Simulation summary

Compound  System  Functional  Ga–F distance (bond broken in the reaction) [Å]  Ga-F Mayer bond order (bond broken by the reaction)  Ge–F separation for the bond created by the reaction [Å]  Ge-F MBO (bond formed on reaction)
the product complex of the gas-phase abstraction GaF3 + GeH3 → GaF2 + GeH3F  doublet  ωB97X-D3(BJ)  2.09  0.29  1.82  0.68